DFT results

When rhombohedral SrAu3 (space group R-3m, rhombohedral) is calculated with r2SCAN+D4 (remark: doubtful: it includes the strain energy of another functional's geometry), the E_f is -0.55 eV per atom.
We ran PBEsol on rhombohedral La2Ge2Se (space group R-3m, rhombohedral) (remark: without LO-TO splitting) and found that its highest optical phonon frequency at Γ is 200 cm^-1.
We ran PBEsol on monoclinic Hf2ZrS6 (space group Cm, monoclinic) (-1% uniaxial strain along [100]) and found that its lowest zone-centre optic mode frequency (negative when imaginary) is 55.86 cm^-1.
We ran r²SCAN on monoclinic Pb2SnZnSe4 (space group Pm, monoclinic) and found that its theoretical bandgap is 1.34 eV.
When orthorhombic AuC2N3 (space group Cmcm, orthorhombic) (+2.4% biaxial strain in the (001) plane) is calculated with evGW@r2SCAN, the theoretical direct band gap is 5.156 eV.
We ran r2SCAN+D4 on BeZn3S4 (space group P-43m) and found that its E_f is -1.09 eV per atom.
We ran PET-OMat-S (machine-learned potential) on tetragonal Nb3MoRu2 (space group P4/mmm, tetragonal) and found that its stiffness matrix element C44 is 65.84 GPa, its Poisson's ratio (Voigt–Reuss–Hill average) is 0.353, its longitudinal sound velocity vl (polycrystalline) is 5.676 km s⁻¹, its polycrystalline transverse sound velocity is 2.706 km s⁻¹ and its θD from elastic constants is 356.7 K.
We ran SCAN on tetragonal AgScPbO4 (space group I-4, tetragonal) and found that its theoretical bandgap is 0.96 eV.